Within HSE06 hybrid DFT, tetragonal Cu4Li2Te8TiW [I-4m2] is found to have a calculated band gap of 0.91 eV.